1. MgZn4Se5 (space group I-4): r2SCAN+rVV10 magnetic moment per atom 0.00 Bohr magnetons per atom
2. rock-salt CaPo: HSE06 hybrid DFT magnetic moment per atom 0.00 Bohr magnetons per atom
3. K$_{4}$TeO$_{5}$ (space group #79): r2SCAN meta-GGA magnetic moment per atom 0.00 Bohr magnetons per atom
4. Cu2HgO4 (space group I41/a): r2SCAN+U magnetic moment per atom 0.00 Bohr magnetons per atom